Calculated properties

(101) surface of α-cristobalite SiO<sub>2</sub> with 4.9 Q³ silanols/nm², band of the skeletal bend at CH bonded to two C and O (mixed with the rock of CH3 bonded to C; skeletal bend at Hf bonded to two Cl and three O; 2 modes per cell) at the reacting site after the step O-HfCl3* + iPrOH → O-HfCl2(OiPr)* + HCl (earlier: HfCl4 binds at O-H and loses Cl as HCl), 1.6 nm² surface cell by GGA-PBEsol (remark: not checked against measurements; another conformer than in r2SCAN+rVV10; the product may have lower forms; rough, from few k-points) → infrared intensity (per cell, summed over both in-plane directions) 18 km/mol